Calculated properties

monoclinic AgNiO2 (silver nickelate) [C2/c], (001) surface, t_film = 7.4 Å; DFT-LDA (remark: doubtful: it includes the strain energy of another functional's geometry); E_surf: 1.0 J m⁻²
hexagonal InAg2Ca [P63/mmc], (10-10) surface, t_film = 12.3 Å; HSE06 hybrid DFT (remark: doubtful: it includes the strain energy of another functional's geometry); E_surf: 0.9 J m⁻²
hcp calcium, (0001) surface, t_film = 12.8 Å; HSE06 hybrid DFT (remark: doubtful: it includes the strain energy of another functional's geometry); E_surf: 0.5 J m⁻²
Mn2AlSi [P4/mmm], (110) surface, 6.1 Å film; HISS (remark: doubtful: it includes the strain energy of another functional's geometry); E_surf: -0.1 J m⁻²
rhombohedral VWZr2C4 [R3m], (11-20) surface, t_film = 4.7 Å; HSE12s (remark: doubtful: it includes the strain energy of another functional's geometry); E_surf: 3.2 J m⁻²
La2ScZn [P4mm], (110) surface, 10.0 Å film; N12-SX (remark: doubtful: it includes the strain energy of another functional's geometry); E_surf: 1.0 J m⁻²
TiAuAl [F-43m], (110) surface, 10.7 Å film; r2SCAN meta-GGA; E_surf: 2.0 J m⁻²
hexagonal InCu3 [P63/mmc], (0001) surface, t_film = 6.4 Å; DFT (PBEsol); E_surf: 1.2 J m⁻²
triclinic CuGd3O6 [P-1], (110) surface, t_film = 5.9 Å; LDA+U+SOC (remark: doubtful: it includes the strain energy of another functional's geometry); E_surf: 1.0 J m⁻²
tetragonal Sn2Ti2Sc2N [I4/mmm], (001) surface, t_film = 14.7 Å; r2SCAN meta-GGA; E_surf: 0.7 J m⁻²
Nb2GaC MAX phase [P63/mmc], (11-20) surface, 7.8 Å film; r2SCAN meta-GGA; E_surf: 2.5 J m⁻²
cubic BiInRh [F-43m], (110) surface, t_film = 11.4 Å; r2SCAN meta-GGA; E_surf: 0.8 J m⁻²
monoclinic GaMg2Ge [P21/m], (010) surface, t_film = 7.9 Å; PET-MAD-S 1.6 (machine-learned potential); E_surf: 0.8 J m⁻²
monoclinic RbSiH3 (rubidium silanide) [P21/m], (110) surface, t_film = 14.0 Å; r2SCAN meta-GGA; E_surf: 0.2 J m⁻²
orthorhombic Ta3O7F [Cmmm], (010) surface, t_film = 5.3 Å; r2SCAN meta-GGA; E_surf: 1.5 J m⁻²
rhombohedral Zr3N4 (zirconium(IV) nitride) [R-3m], (11-20) surface, t_film = 8.5 Å; HISS (remark: doubtful: it includes the strain energy of another functional's geometry); E_surf: 2.3 J m⁻²
Cd6Se5Te [P31m], (10-10) surface, 6.5 Å film; r2SCAN meta-GGA; E_surf: 0.3 J m⁻²
tetragonal Cd5SeTe4 [I-4m2], (100) surface, t_film = 6.8 Å; MACE-MPA-0 (machine-learned potential); E_surf: 0.2 J m⁻²
LaZrNi2Ge2 [P-3m1], (11-20) surface, 4.2 Å film; vdW-DF-C09 (remark: doubtful: it includes the strain energy of another functional's geometry); E_surf: 1.9 J m⁻²
CaAu3Zn3 [P63/m], (0001) surface, 8.4 Å film; HSE06 hybrid DFT (remark: doubtful: it includes the strain energy of another functional's geometry); E_surf: 0.8 J m⁻²
hexagonal Cu2AuY3Mg3 [P-62m], (10-10) surface, t_film = 6.4 Å; PET-OMAD-S (machine-learned potential); E_surf: 1.1 J m⁻²
cubic SnRa2 [Fm-3m], (111) surface, t_film = 19.6 Å; HSEsol (remark: doubtful: it includes the strain energy of another functional's geometry); E_surf: 0.3 J m⁻²
orthorhombic ZnCd3S2Se2 [Amm2], (010) surface, t_film = 10.5 Å; r2SCAN meta-GGA (remark: doubtful: it includes the strain energy of another functional's geometry); E_surf: 0.4 J m⁻²
trigonal Ni3CoRu2 [P3m1], (11-20) surface, t_film = 7.8 Å; PET-OMat-S (machine-learned potential); E_surf: 2.4 J m⁻²
rhombohedral AlRbSbH [R3m], (11-20) surface, t_film = 13.1 Å; MACE-MPA-0 (machine-learned potential); E_surf: 0.4 J m⁻²
orthorhombic AlSiP3 [Pnma], (001) surface, t_film = 6.1 Å; DFT-LDA (remark: doubtful: it includes the strain energy of another functional's geometry); E_surf: 0.6 J m⁻²
YPtPdIn [F-43m], (110) surface, 4.7 Å film; PET-MAD-S 1.6 (machine-learned potential); E_surf: 1.0 J m⁻²
tetragonal Co2Zr3Mg [P4/mmm], (110) surface, t_film = 8.6 Å; HSE06 hybrid DFT (remark: doubtful: it includes the strain energy of another functional's geometry); E_surf: 1.6 J m⁻²
hexagonal NiZr2P2 [P63/mmc], (10-10) surface, t_film = 13.0 Å; optPBE-vdW (remark: doubtful: it includes the strain energy of another functional's geometry); E_surf: 2.2 J m⁻²
tetragonal MoTa8 [I4/mmm], (100) surface, t_film = 14.7 Å; PET-MAD-S 1.6 (machine-learned potential); E_surf: 2.8 J m⁻²
tetragonal Pt2CoZr [I4/mmm], (100) surface, t_film = 7.8 Å; EAM (force field); E_surf: 2.1 J m⁻²
tetragonal Pt3LaSb [I4mm], (100) surface, t_film = 12.5 Å; mBEEF (remark: doubtful: it includes the strain energy of another functional's geometry); E_surf: 1.0 J m⁻²